DFT results

BaCu₂Ga in P6₃/mmc, no. 194
functional: r2SCAN
reflectance (λ = 450 nm): 45 %
reflectance (λ = 550 nm): 63 %
reflectance (λ = 633 nm): 60 %
reflectance (λ = 650 nm): 59 %

MgBi3 in Imm2
functional: r²SCAN+rVV10
reflectance (λ = 450 nm): 66 %
reflectance (λ = 550 nm): 71 %
reflectance (λ = 633 nm): 71 %
reflectance (λ = 650 nm): 70 %

ZrTaNb₃ in Cmcm, no. 63
functional: r2SCAN
reflectance (λ = 450 nm): 51 %
reflectance (λ = 550 nm): 46 %
reflectance (λ = 633 nm): 57 %
reflectance (λ = 650 nm): 61 %

NbCuGeSi in P4/nmm, no. 129
functional: r2SCAN
reflectance (λ = 450 nm): 53 %
reflectance (λ = 550 nm): 56 %
reflectance (λ = 633 nm): 56 %
reflectance (λ = 650 nm): 56 %